formula; system; method; remark; log10 of the rate constant from the adsorbed state in s⁻¹ at 250 °C
OH-terminated amorphous SiO2 (4.1 OH nm⁻²); "reaction [CH3O3S]* + HfCp(NMe2)3 → NMe2* + [CH3O3S]Hf(C5H5)(NMe2)2 (HfCp(NMe2)3 = (cyclopentadienyl)tris(dimethylamido)hafnium) at a full inhibitor layer of methanesulfonic acid (bound by MeSO3H + OH* → CH3SO3* + H2O; 3.4 per nm²), less one molecule per cell,, 1.45 nm² periodic slab, gas held at 10 Pa"; transition-state theory on rev-vdW-DF2//r²SCAN+rVV10; "not checked against measurements; one patch of a glass that a learned potential made; the slab has a lower form; with estimated vibrations"; 0.0
hydroxylated monoclinic ZrO2(-111), with 4.5 bridging OH per nm²; reaction O-H* + MoCp2H2 → O-MoH(C5H5)2* + H2 (MoCp2H2 = bis(cyclopentadienyl)dihydridomolybdenum), 1.33 nm² cell, gas at 10 Pa; transition-state theory on rev-vdW-DF2//r²SCAN+rVV10; "this method missed its lab check on sticking probabilities; includes a rearrangement of the surface; with estimated vibrations"; -5.4
a-Si3N4 slab terminated by NH2 (4.3 nm⁻²) and NH (4.3 nm⁻²); "reaction [C4H8O]* + Mo(PhEt)2 → [C4H8O]Mo(PhEt)* + PhEt (Mo(PhEt)2 = bis(ethylbenzene)molybdenum) at a full inhibitor layer of butanal (bound by butanal → C4H8O*; 0.9 per nm²), 1.16 nm² periodic slab, gas held at 10 Pa"; transition-state theory on HSE06-D3(BJ)//r²SCAN+rVV10; "not checked against measurements; crowded by its periodic images; from a constrained structure, not a true saddle; its edge-sharing tetrahedra may be unusually reactive; one patch of a glass that a learned potential made; the slab has a lower form; with estimated vibrations"; -11.7
bare Cu(111) surface; "reaction AlMe2(OiPr) → AlMe(OiPr)* + Me* (AlMe2(OiPr) = isopropoxodimethylaluminium) at a full inhibitor layer of acetylacetone (enol) (bound by Hacac → C5H7O2* + ½ H2; 2.7 per nm²), 1.48 nm² periodic slab, gas held at 10 Pa"; transition-state theory on optB88-vdW//r²SCAN+rVV10; "not checked against measurements; from a constrained structure, not a true saddle; the inhibitors move aside, over an unknown barrier; the top may be a constrained point on the way into the layer; with estimated vibrations"; 0.6